| formula | symmetry | system | method | result |
|---|---|---|---|---|
| Pd5Ag3Au4 | P-4m2 | - | r²SCAN | E_f -0.12 eV/atom |
| tetragonal Zn7Cu11Pd2 | I4/mmm | (001) slab, terminated at a different atomic plane | r²SCAN | specific surface energy 1.48 J m⁻² |